Simulation summary

Calculations on the trigonal As2GaIn2Sb (10-10) surface in P-3m1, No. 164 (6.8 Å thick film) with HSE06 hybrid DFT yield a work function of 4.20 eV.

Calculations on the tetragonal Au3Mg2Ti (1 0 1) surface in P4/mmm, No. 123 (9.1 Å thick film) with DFT-LDA yield a work function of 3.71 eV.

Calculations on a film, in (110) orientation, of Ag3Al2Cu (slab thickness of about 9 Å, indexed in the ordered cell, Ag atoms nearest the surface replaced with Pt) with BEEF-vdW (remark: doubtful) yield a work function of 4.73 eV.

With HSE06 hybrid DFT, we obtain for the (101) surface of Sc4Zr5 in I4/mmm (8.1 Å film) a work function of 3.22 eV.

With r2SCAN meta-GGA, we obtain for the tetragonal Au3CuHf2 (1 1 0) surface in P4mm, No. 99 (7.4 Å thick film) a work function of 4.45 eV.

With rSCAN, we obtain for the cubic Al (0 0 1) surface in Fm-3m, No. 225 (12.0 Å thick film) a work function of 4.39 eV. As measured, it has a work function of 4.41 eV (fcc, (001) face).

With DFT (PBEsol), we obtain for the (001) surface of TiVN in P21/c (8.6 Å film) a work function of 3.29 eV.

With GAM, we obtain for the (100) surface of Sr3As2 in Immm (13.7 Å film) a work function of 3.04 eV.

Calculations on the monoclinic InTa4 (1 0 0) surface in C2/m, No. 12 (13.5 Å thick film) with r2SCAN+SOC yield a work function of 4.26 eV.

Calculations on the monoclinic Ge4NbTa (0 1 0) surface in C2/m, No. 12 (10.1 Å thick film) with DFT (PBEsol) yield a work function of 4.53 eV.

Calculations on the tetragonal Co2CsP2 (1 0 0) surface in I4/mmm, No. 139 (7.3 Å thick film) with DFT (PBEsol) yield a work function of 3.82 eV.

Calculations on the cubic Au2GaZr (1 1 0) surface in Fm-3m, No. 225 (11.6 Å thick film) with HSE06 hybrid DFT yield a work function of 4.57 eV.

Calculations on the hexagonal Al5Ga (11-20) surface in P-6m2, No. 187 (7.1 Å thick film) with HSE06 hybrid DFT yield a work function of 4.13 eV.

Calculations on the orthorhombic BaPd2Sr2 (1 0 0) surface in Cmc2_1, No. 36 (6.7 Å thick film) with HSE06 hybrid DFT yield a work function of 2.47 eV.

With DFT-LDA, we obtain for a film, in (100) orientation, of Ag2CuMg (~10 Å thick ({110} of the parent tetragonal lattice)) a work function of 4.33 eV.

With DFT (PBEsol), we obtain for the (11-20) surface of YZr3C2S2 in P3m1 (3.4 Å film) a work function of 3.39 eV.